First-principles data

compound  system  theory  remark  stable charge across the gap of GaN [e]
H interstitial near where HfO$_{2}$ meets the (0001) face of GaN  depth 3.9 Å in amorphous HfO$_{2}$ from interface 1 (Ga-polar (0001) GaN/a-HfO$_{2}$), q = +1: bonded to 1 O, q = -1: bonded to 3 Hf  TASK  one site in one model; shallow levels aren't counted; includes a wider rearrangement of the stack  1
V_N–2F complex near the Al$_{2}$SiO$_{5}$/GaN(0001) interface  1.5 Å from the Al$_{2}$SiO$_{5}$/Ga-face GaN(0001) interface (interface 1), on the GaN side  DFT-HSE06  one site in one model; shallow levels aren't counted  1